crystal, system, functional, remark, "log10 of the reactive sticking coefficient at 300 °C, neglecting site blocking by the layer"
reaction HCOOH* → HCO* + OH* on Ru(10-15) precovered with 1.8 PhEt per nm², "1.69 nm² cell, PhEt: ethylbenzene", harmonic transition-state theory on optB88-vdW//rev-vdW-DF2, the same calculation in rev-vdW-DF2 missed its lab check on clean surfaces' barriers; any barrier to entering the layer is left out, 0.0
elementary step CH3CH2OH* → CH3CHOH* + H* on C6H6-covered Mo(110) with 1.7 preadsorbed C6H6 per nm², 1.75 nm² cell, harmonic transition-state theory on RPBE//rev-vdW-DF2, any barrier to entering the layer is left out, -13.0